First-principles data

Calculations on the La-Ni-Ga compound LaNiGa3 (I-4m2, tetragonal) with r²SCAN yield a lowest optical phonon at the zone centre (negative if imaginary) of 27.99 cm⁻¹. Calculations on Ga2AlB2As5 (R3m, rhombohedral) with r2SCAN+rVV10+SOC yield a mean electron effective mass of 0.22 m_e.